Crystal; System; Theory; Remark; Result
a free-standing (110) film of 8 cation layers cut from monoclinic (P21/c) HfO2; in-plane lattice relaxed, with areas as cut, bare; HSE06 on r2SCAN+rVV10 geometries; "not checked against measurements; the k-mesh can miss a band edge"; electron affinity (from the bulk band edge, mean of both faces) 1.25 eV
unsupported (001) nanosheet comprising 2 cationic layers of t-ZrO₂ (P42/nmc); Miller indices referred to a 3.6 × 3.6 × 5.2 Å cell, clean surface; HSE06 on r2SCAN+rVV10 geometries; "not checked against measurements; the k-mesh can miss a band edge"; electron affinity (from the bulk band edge, mean of both faces) 2.47 eV
vacuum-separated Hf₀.₅Zr₀.₅O₂ (100) slab containing 6 cation planes and constructed from the non-centrosymmetric orthorhombic structure (space group Pca2_1); polar along c, Hf and Zr ordered in alternate layers, after adsorption of 1 HCl on each face of the 26 Å² cell; one-shot HSE06 on r2SCAN+rVV10 orbitals and geometries; "not checked against measurements; sensitive to the arrangement of H; the k-mesh can miss a band edge"; "electron affinity (from the bulk band edge, polarization's positive face) 3.38 eV; electron affinity (from the bulk band edge, polarization's negative face) 3.60 eV"